Within DFT (r2SCAN), PbCeGe₂O₈ [I4̄] is found to have a formation energy from the elements of -2.02 eV per atom. L21 Co₂VSi was studied in DFT (r2SCAN), where its formation energy from the elements equals -0.47 eV per atom.